With DFT-r2SCAN, we obtain for an O atom (bonded to 3 In; 3.55 Å from the defect) at interstitial H (charge -1; as H on metal; nearest metals In at 1.7 Å, Zn at 2.4 Å, Zn at 2.4 Å, Zn at 2.5 Å and In at 2.8 Å) in amorphous In-Ga-Zn-O (In:Ga:Zn = 3:1:2) (remark: such values missed their lab check; a learned potential made the glass; usually not the lowest form at this charge) a ¹⁷O quadrupolar coupling constant C_Q of 6.31 MHz and an asymmetry η_Q of the quadrupole coupling tensor of 0.44.
With optB86b-vdW on r2SCAN geometries, we obtain for Ni diffusion via vacancies in tetragonal MoSi2 [I4/mmm, No. 139] (replacing silicon, paired with a vacancy on the Si sublattice, rich limits from elemental solids or vacancy formation energy falling to zero, secondary compounds ignored) (remark: the same calculation in r2SCAN missed its lab check; may not be converged with the cell's size; diffusion in real samples may be far faster) a Mo-rich activation energy for diffusion via equilibrium vacancies of 2.33 eV and a Si-rich activation energy for diffusion via equilibrium vacancies of 3.02 eV.
With r2SCAN+rVV10, we obtain for a surface F atom (bonded to 2 Zn, and to Mo of the adsorbate; 0.1 Å below the adsorbate-free surface's top heavy atom) beside reacted MoO2Cl2 (split into ClMoO2 (on F, O and Zn) and Cl (on Zn)) on fluorinated wurtzite ZnO(10-10), with 11.9 F per nm² (adsorbed at a surface density of 0.75 × 10¹⁴ per cm²) (remark: the surface is metastable, as it has a lower form; other products may be lower) a distance from F to its nearest bonded Zn neighbour of 2.05 Å, a largest bond length d(F–Zn) of 2.16 Å and a F–Mo bond length to the adsorbate of 2.25 Å.
Calculations on the reaction Cu(hfac)2* → Cu(hfac)* + hfac* on Al-terminated θ-CuAl2(001) (hfac: hexafluoroacetylacetonate) with RPBE//rev-vdW-DF2 (remark: this method puts whole depositions too far uphill; the surface itself rearranges) yield a reaction energy at infinite separation of the adsorbed species of -1.08 eV.
With RPBE, we obtain for a 3-atom Cu cluster on Cu(100) (lowest form found, unreacted with the surface) (remark: the same calculation in r2SCAN+rVV10 missed its lab check) a −E_form per atom of the adsorbed cluster, relative to isolated adatoms (positive = stable) of 0.22 eV, a detachment energy of one atom to an isolated adatom of 0.35 eV, an E/atom above the bulk metal of 0.33 eV and an E_b/n relative to isolated gas-phase atoms (positive = bound) of 2.71 eV.
With RPBE ΔSCF on r2SCAN+rVV10 geometries, we obtain for a surface Ru atom (bonded to 9 Ru, and to B and Cl of the adsorbate; 0.1 Å above the adsorbate-free surface's top heavy atom; one of 3 alike) beside the adsorbed product of the step BCl3 → BCl2* + Cl* on uncovered (0001) face of ruthenium (adsorbed at a surface density of 0.99 × 10¹⁴ per cm²) (remark: its lab check passed, but had no case like this; the product may have lower forms) a Ru 3d5/2 BE (vs. E_F, one-point calibration to experiment) of 279.78 eV and a Ru 3d5/2 core-level shift with respect to the substrate line of -0.21 eV.
With ωB97M(2) with measured sublimation enthalpies and rev-vdW-DF2's formation energy of the solid, we obtain for the reaction Ru(Me-amd)2(CO)2(g) + 3 [Al(N(CH3)2)3]2(g) → RuAl6(s) + 2 CH3CHNCH3(g) + 9 HN(CH3)2(g) + 9 CH3NCH2(g) + CH2NH(g) + HCN(g) + 2 CO(g) (Me-amd: N,N'-dimethylacetamidinate) (remark: the same calculation in ωB97M-V missed its lab check) an enthalpy of reaction at 298 K of 23.40 eV.
With DFT-PBEsol, we obtain for oxygen-substituted layered hexagonal GaN, held flat, with O on 12.5% of anion sites and charge-compensating vacancies on 4.17% of cation sites (unstrained Ga46N42O6 supercell) (remark: not checked against measurements) an energy above the wurtzite phase of 409.0 meV per formula unit.
Calculations on the gas-phase dissociative electron attachment e⁻ + AlH2(OtBu) → AlH(OtBu) + H⁻ with CCSD(T)//ωB97X-D3(BJ) (remark: not checked against measurements) yield a thermodynamic threshold (T = 0 K) of 2.87 eV.
With scalar-relativistic PBE0, we obtain for the Sn + Pb system (two neutral atoms in free space) (lowest-energy spin-unrestricted solution found) (remark: unlike r2SCAN's) a number of spin-up minus spin-down electrons with the atoms 0.5 Å apart of 2.
Calculations on the gas-phase formation of Ir(CH3)(CO)3 and Al(CH2CHCH2)(CH3)2 from Ir(CH2CHCH2)(CO)3 and Al(CH3)3 via ligand exchange with CCSD(T)//ωB97X-D3(BJ) (remark: not checked against measurements) yield an enthalpy of reaction at 298 K of 55.1 kJ mol⁻¹.
Calculations on an In atom (bonded to 5 O at 2.05 to 2.20 Å) in amorphous In-Ga-Zn-O (In:Ga:Zn = 10:1:1) (pristine structure from quench run 1) with LAK on r2SCAN geometries (remark: such values missed their lab check, which had only other elements; a learned potential made the glass) yield a nuclear quadrupole interaction constant C_Q(¹¹⁵In) of -164 MHz.
With transition-state theory on rev-vdW-DF2//r2SCAN+rVV10, we obtain for the reaction N-H* + SiH3(NSi2H6) → N-SiH2(NSi2H6)* + H2 on amorphous Si3N4 film surface with NH2 and NH site densities of 4.3 and 4.3 nm⁻², respectively (1.16 nm² periodic slab, gas held at 10 Pa) (remark: this method missed its lab check on sticking probabilities; a lower path may exist; an unconfirmed saddle; its edge-sharing tetrahedra may be unusually reactive; one patch of a glass that a learned potential made; the slab has a lower form; with estimated vibrations) a log10 of the net rate per site in s⁻¹ at 150 °C, ignoring competing reactions of -5.5, a log10 of the net rate per site in s⁻¹ at 250 °C, ignoring competing reactions of -4.7, a log10 of the net rate per site in s⁻¹ at 350 °C, ignoring competing reactions of -4.1 and a log10 of the net rate per site in s⁻¹ at 450 °C, ignoring competing reactions of -3.7.
With ωB97M(2)//PBE0-D3(BJ), we obtain for the gas-phase reaction GaH2(NHtBu) → GaH2(NH2) + Me2C=CH2 (remark: not checked against measurements) a reaction enthalpy at 298 K of 64.9 kJ mol⁻¹.
With DFT-HSE06, we obtain for a pair made of an O vacancy and a H interstitial in quartz-type GeO2 (charge 0, spin 1/2, about C1 symmetry, nucleus: O with 2 Ge at 1.74 to 1.79 Å, 4.25 Å from the atom with the most spin) (remark: this charge is never the stable one) a ¹⁷O A-tensor eigenvalue of smallest magnitude of -43.6 MHz, a ¹⁷O principal hyperfine coupling constant (middle by magnitude) of -44.7 MHz, a principal component of A(¹⁷O) with the largest absolute value of -78.1 MHz and a core contribution to the ¹⁷O Fermi contact term of 8.38 MHz.
With DFT-r2SCAN, we obtain for an In atom (neighbours O at 2.00, 2.08, 2.14, 2.15 and 2.65 Å; nearest metal In at 3.11 Å; 4.82 Å from the defect) at an O vacancy (charge +1; the missing O was bonded to 2 Ga and 3 Zn; nearest metals Ga at 1.6 Å, Zn at 2.3 Å, Zn at 2.4 Å, Ga at 2.4 Å and Zn at 2.4 Å) in amorphous InGaZnO4 of low density (5.53 g/cm³) (remark: a learned potential made the glass; this form is never the stable one in HSE06) a site-projected s spin magnetisation (PAW sphere) of 0.002 electrons, a p-orbital spin population in the atom's PAW sphere of 0.001 electrons and a n_d↑ − n_d↓ in the atom's PAW sphere of 0.000 electrons.